DFT results

| Formula | System | Theory | Remark | Result |
|---|---|---|---|---|
| Rh(111)/Pca2_1-Hf0.5Zr0.5O2(111)/Rh(111) junction in short circuit | 6 cation planes thick, ordered alloy, fcc Rh strained to fit the film, abrupt single-domain model, polarization counted from cubic fluorite, with 1 O removed for each outermost cation at its top interface, polarized toward the top interface | RPBE on r²SCAN+rVV10 geometries | not checked against measurements | Ez in the film (+z along the out-of-plane polarization) -3.3 MV/cm |
| a-HfO2-coated WS2 monolayer | O vacancy (charge +2; 1.1 Å into the amorphous HfO2 from the interface; nearest its centre are O at 1.1 Å, Hf at 1.9 Å and Hf at 2.5 Å) in a stack | PBEsol on HSE06+D3(BJ) geometries | atoms' shifts narrowly missed their lab check; one small model of the interface; atoms move off their sites; the defect has rebonded away from its first site | defect-induced initial-state Hf 4f CLS of a single atom at 3.0 Å from the centre of the defect 0.62 eV; initial-state O 1s BE shift due to the defect for the atom with the lower of 2 distinct values 3.2 Å from its center 0.39 eV; initial-state contribution to the defect-induced O 1s binding-energy shift ΔEB of an individual atom 3.2 Å from the defect center (algebraically higher of 2 distinct shifts at that distance) 0.60 eV; defect-induced initial-state O 1s CLS of a single atom at 3.3 Å from the centre of the defect 0.29 eV; initial-state S 2p BE shift due to the defect for the atom with the lower of 2 distinct values 3.4 Å from its center 0.24 eV; initial-state contribution to the defect-induced S 2p binding-energy shift ΔEB of an individual atom 3.4 Å from the defect center (algebraically higher of 2 distinct shifts at that distance) 0.30 eV |
| tetragonal GeO2 | Co_Ge defect, spin magnetic moments of 0 and 1 μB in charge states -1 and -2, respectively, metastable in charge state -2 | HISS | a lower electronic state was found; such values missed their lab check | vertical photoionisation energy for electron release from charge state -2 2.22 eV; vertical photoluminescence energy for hole capture at charge -2 2.82 eV |
| clean W(110) | O atom (bonded to C, and to 2 W of the surface) of intact adsorbed RuCpEt(CO)2, at a coverage of 0.88/nm² | RPBE ΔSCF on r²SCAN+rVV10 geometries | its lab check passed, but had no case like this | BE(O 1s) relative to the Fermi edge with single-line experimental calibration 531.52 eV |
| the aqueous cleavage of the Si-N bond of Si(NH2)2(OH)-NHSiH3 (a cluster model of silicon nitride) by F⁻ | 2 further explicit waters, etchant at 1 mol/L, associative path | B3LYP-D4/C-PCM | this method missed its lab check; ωB97M-V's Si-N barriers are far below those from measured etch rates | Gibbs free energy at 25 °C of the upper point relative to the lower point (points taken from the ωB97M-V barrier) 78.3 kJ/mol |
| amorphous In-Zn mixed oxide with a molar In-to-Zn ratio of 5:1 | O atom (bonded to 3 In at 2.05 to 2.16 Å), no defects, quench #5 | HSE06 on r²SCAN geometries | such values missed their lab check; a learned potential made the glass | ¹⁷O NMR quadrupolar coupling parameter C_Q 4.02 MHz |
| SiH2I2 + SiF2 → SiH2ISiF2I (insertion, gas phase) | - | ωB97M-V//ωB97X-D3(BJ) | - | enthalpy of reaction at 298 K -115.5 kJ/mol; reaction Gibbs free energy (T = 100 °C, p = 1 bar) -55.6 kJ/mol; reaction Gibbs free energy (T = 200 °C, p = 1 bar) -39.1 kJ/mol; reaction Gibbs free energy (T = 300 °C, p = 1 bar) -22.6 kJ/mol; reaction Gibbs free energy (T = 400 °C, p = 1 bar) -6.3 kJ/mol |
| vitreous WO3 | reaction W-O + HBr → W-Br + H-O of one molecule with one W-O bond, one representative site, d(W–O) = 1.91 Å, ∠W–O–W = 108°, attacked W bound to 5 O, leaving O to 2 W | transition-state theory on r²SCAN+rVV10 | not checked against measurements; a learned potential made the glass; its cells are open ones, with large voids; the attacked bond doesn't fully break; no tunnelling or back reaction | log10 of the frequency factor in s⁻¹ at 25 °C, zero-point term included 13.1; log10 of the frequency factor in s⁻¹ at 400 °C, zero-point term included 12.8; log10 of the frequency factor in s⁻¹ at 900 °C, zero-point term included 12.7 |
| amorphous InGaZnO_x (In/Ga/Zn molar ratio 4/1/1) | Ga atom (bonded to 5 O; 3.70 Å from the defect) at an O vacancy with one H 3.2 Å away (charge -1; as H on metal; the missing O was bonded to 2 In, 1 Ga and 1 Zn; the metals nearest to the vacant site are Ga at 1.5 Å, In at 1.9 Å, In at 2.1 Å, Ga at 3.7 Å and In at 3.8 Å) | DFT (r2SCAN) | not checked against measurements; a learned potential made the glass; it may ionize in a larger cell; metals trap two of the electrons, and in HSE06 such forms are almost never as stable as charge +1; includes a lasting rearrangement of the glass; without the cell's charged background, about 0.2 eV higher per unit of positive charge; with the core hole its sign may differ | Ga 1s BE shift (initial state only) vs. mean Ga BE of the defect-free film 0.47 eV; Ga 1s binding energy shift without final-state effects, relative to the same atom in the absence of the defect 0.36 eV |
| amorphous InGaZnO_x (In/Ga/Zn molar ratio 1/3/2) | O atom (bonded to 2 Ga and 1 Zn; 3.91 Å from the defect) at an O vacancy with one H 3.9 Å away (charge -1; as H on metal; the missing O was bonded to 1 Ga and 3 Zn; the metals nearest to the vacant site are Ga at 1.6 Å, Zn at 1.6 Å, Ga at 2.0 Å, Ga at 3.2 Å and Ga at 3.3 Å) | DFT (r2SCAN) | not checked against measurements; a learned potential made the glass; it may ionize in a larger cell; metals trap two of the electrons, and in HSE06 such forms are almost never as stable as charge +1; without the cell's charged background, about 0.2 eV higher per unit of positive charge; with the core hole its sign may differ | O 1s BE shift (initial state only) vs. mean O BE of the defect-free film -0.54 eV; O 1s binding energy shift without final-state effects, relative to the same atom in the absence of the defect -0.09 eV |
| amorphous In-Zn mixed oxide with a molar In-to-Zn ratio of 1:2 | O atom (bonded to 3 In and 1 Zn; to 2 In and 2 Zn without the defect; 3.05 Å from the defect) at an O vacancy holding one H (charge -1; as H on metal; the missing O was bonded to 1 In and 3 Zn; nearest metals Zn at 1.9 Å, Zn at 2.1 Å, In at 2.3 Å, Zn at 2.4 Å and Zn at 2.8 Å) | LAK on r²SCAN geometries | such values missed their lab check; a learned potential made the glass; it may ionize in a larger cell; metals trap two of the electrons, and in HSE06 such forms are almost never as stable as charge +1 | ¹⁷O NMR quadrupolar coupling parameter C_Q 2.13 MHz |
| diffusion of the pair of substitutional Sb and a vacancy on Si sites along the (211) twin boundary in C11b WSi2 | - | RPBE | not checked against measurements | migration barrier Em, [1-20] direction 2.21 eV; migration barrier Em, [21-5] direction 2.21 eV; lowest activation energy for migration along the boundary minus that in the bulk 1.23 eV |
| a bilayer of ZrSSe (S-Zr-Se from the bottom) on PtSe2 midway between AbC AcB and AbC BaC stacking | sites lettered from the bottom, anions in capitals, strained to a common lattice | optB86b-vdW | not checked against measurements | potential step ΔV (upper minus lower vacuum) -25.7 mV |
| Cu diffusion along the coincidence interface of Al(111) with Ti-terminated TiN(111) | matched at 13:12 surface cells, rotated by 16.1°, TiN strained by -1.7% and -1.7% | RPBE | the same calculation in r2SCAN missed its lab check; an idealized interface | energy of Cu in the substitutional position above its ground-state configuration there 0.00 eV; relative energy of the substitutional Cu–vacancy pair on Al sites, referenced to the most stable Cu state there 0.48 eV; Cu interstitial(cy) energy relative to the Cu ground-state configuration there 0.62 eV |
| hydroxylated m-ZrO2(-111) slab with 4.5 bridge-bonded OH per nm² of surface | C atom (bonded to 2 H, N and C) of intact adsorbed BuNH2, at a coverage of 0.75/nm² | HSE06 ΔSCF on r²SCAN+rVV10 geometries | its lab check passed, but had no case like this; a bond of the surface opens | C 1s BE (vs. E_vac of the adsorbate-free surface, one-point calibration to experiment) 290.57 eV |
| [Mo(C6H5O7)(H2O)3] in aqueous solution | octahedral, quartet, ligand bound by 1 alcohol O and 2 carboxyl O, protonated at carboxyl O; ligand, in any protonation state: citrate | B3LYP-D4/C-PCM with no outer waters | - | interatomic distance between Mo and the ligand's alcohol O 2.027 Å; bond distance from molybdenum to the nearest carboxyl oxygen of the ligand 2.069 Å; maximum bond length d(Mo–O) to the ligand's carboxyl oxygen 2.077 Å; r_min(Mo–O_water) 2.196 Å; length of the longest molybdenum–water bond 2.214 Å |
| amorphous Ga-Zn oxide (Ga:Zn = 1:2) | O atom (bonded to 1 Ga and 3 Zn; 3.33 Å from the defect) at interstitial H (charge +1; as a hydroxyl; nearest metals Ga at 2.2 Å, Ga at 2.4 Å, Zn at 2.5 Å, Zn at 2.7 Å and Zn at 2.9 Å) | DFT (r2SCAN) | not checked against measurements; a learned potential made the glass; without the cell's charged background, about 0.2 eV higher per unit of positive charge; with the core hole its sign may differ | O 1s BE shift (initial state only) vs. mean O BE of the defect-free film 0.57 eV; O 1s binding energy shift without final-state effects, relative to the same atom in the absence of the defect 0.28 eV |
| 4H-SiC(0001) slab whose top Si atoms each carry one OH | ordered monolayer of the aminosilane C11H19NSi (O-H* + R-SiMe2(NMe2) → O-SiMe2R* + HNMe2, R = benzyl), 3.05 molecules/nm², 2 per cell | rev-vdW-DF2 | this kind of calculation missed its lab check; on the hexagonally stacked one of this polytype's two terraces | monolayer height, measured from the uncoated surface's highest atom to the molecules' highest atom with H omitted 6.8 Å |
| hydroxylated anatase TiO2 (001) facet with 4.7 singly coordinated OH groups per nm² | Ti atom (in C4H13N2OTi; bonded to O and 2 N, and to O of the surface) of the adsorbed product of the step O-Ti(NMe2)3* + OH → O-Ti(NMe2)2(OH)* + NMe2 (earlier: Ti(NMe2)4 binds at O-H and loses NMe2 as HNMe2), at a coverage of 0.78/nm² | HSE06 ΔSCF on r²SCAN+rVV10 geometries | not checked against measurements; the real surface's full reconstruction is left out; the product may have lower forms; less sure for a transition metal in a compound | core-level Ti 2p3/2 binding-energy shift (relative to Ti bonded to 4 N in gaseous Ti(NMe2)4) 0.90 eV |
| Pca2_1 Hf0.5Zr0.5O2 (111) slab in vacuum (10 cation layers) | P ∥ c, alt. Hf/Zr planes, F⁻ ads. on (+) face, O swapped for F on (−) face, 1 each per 45 Å² | one-shot HSE06 on r²SCAN+rVV10 orbitals and geometries | this method missed its lab check; the k-mesh can miss a band edge | ionisation energy I from bulk Ev at the surface with positive bound charge 8.56 eV; ionisation potential from the bulk valence band maximum at the negatively polarised face 7.73 eV |
| splitting of surface-bound Ta(NH2)Br5 into surface-bound TaBr5 and NH2 on the nitrogen-terminated (10-11) face of the epsilon phase of TaN | - | harmonic transition-state theory on r²SCAN+rVV10//rev-vdW-DF2 | the same calculation in rev-vdW-DF2 missed its lab check on barriers; the path may rise further; only an estimate, as no saddle converged; a reactant or product has no intact minimum; further bonds break past the saddle | log10 of the forward rate constant in s⁻¹ at 200 °C 5.9; log10 of the forward rate constant in s⁻¹ at 300 °C 7.0; log10 of the forward rate constant in s⁻¹ at 400 °C 7.7 |
| reaction Mo(PhMe)2* + O* → Mo(PhMe)* + cyclo[C(CH3)(O)CHCHCHCHCH]* on Mo(110) precovered with 9.1 O per nm² | surface cell area 1.75 nm² | harmonic transition-state theory on r²SCAN+rVV10//rev-vdW-DF2 | the same calculation in rev-vdW-DF2 missed its lab check on clean surfaces' barriers; includes a transfer of charge that depends on the cell, and is probably overstated; the path may rise further; only an estimate, as no saddle converged; may be too fast, as any rise to the separated fragments isn't counted | log10 of the forward reaction rate per site in s⁻¹ at unit coverages and 200 °C -13.2; log10 of the forward reaction rate per site in s⁻¹ at unit coverages and 300 °C -8.8; log10 of the forward reaction rate per site in s⁻¹ at unit coverages and 400 °C -5.7 |
| MeOH adsorbed on β-Si3N4(10-10) with 4.5 NH2 and 4.5 NH per nm² | undissociated, 0.76 molecules/nm² | HSE06-D3//r²SCAN+rVV10 | not checked against measurements | electronic adsorption energy ΔE_ads, exothermic negative -0.70 eV |
| F-bearing amorphous Al2O3, rearranged | one impact of a neutral 15 eV Ar atom, incidence 0° from the normal, target 0.1 Å from the outermost atom, F, straight path 0.07 Å from F elevated 1.3 Å above the top and 0.98 Å from Al at the top, T_slab = 0 K, at the projectile's maximum-force instant | RPBE on r²SCAN geometries | not checked against measurements; one trajectory, not a mean; a learned potential made the glass | PE vs. resting slab + distant projectile 6.45 eV |